Crystal; Symmetry; System; Method; Work function [eV]
CoPd; P-6m2, No. 187; (11-20) face, 5.3 Å thick film; HSE12s; 4.46
CuBiO3; Pnma; (100) surface, 9.9 Å film; HSE06; 5.52
SrRuSn3; I4mm; (100) surface, 9.6 Å film; optB86b-vdW; 3.99
La3ZnN; -; (11-20) film, about 11 Å thick (on the ordered crystal's own axes), with Lu for the outermost La; WC; 1.90
BaPdAs; P-6m2, No. 187; (11-20) face, 4.3 Å thick film; PBEsol+SOC; 3.53
RuNi5Al6; Cmmm, No. 65; (010) face, 18.4 Å thick film; OFR2; 4.81
Pd5Au; C2/m, No. 12; (100) face, 11.3 Å thick film; AM05; 5.22
Na5GaGe2; P21/m, No. 11; (100) face, 11.1 Å thick film; PBEsol; 2.52